Calculated properties

Compound, Symmetry, Functional, V/N [Å³ per atom]
ZrHf2S2Se4, P3m1, r2SCAN+D3(BJ), 24.4